First-principles data

Crystal & Symmetry & Case & Theory & Result \\
\hline
TaCr4CN4 & P3m1 & - & DFT-PBEsol & DOS within ~0.2 eV of E$_F$ 0.584 states/eV per atom \\
Cd2Zn3S5 & R3m & +2.4% biaxial strain in the (0001) plane & DFT-PBEsol & directional harmonic mean hole mass ⟨1/m$_h$*⟩⁻¹ 0.380 m0; strain energy per atom 8.369 meV atom⁻¹; direction-averaged in-plane stress σ$_{ip}$ (positive for tension) 2.715 GPa \\
W$_2$TiGeSi$_5$ & I4mm, No. 107 & +2% equibiaxial strain in (001) & DFT-PBEsol & atomic volume 14.2 Å³ per atom \\
TiH & P42/mmc & at 10 GPa & DFT (LDA) & DOS within ~0.2 eV of E$_F$ 0.560 states/eV per atom; mean Fermi speed 2.464 10⁵ m/s \\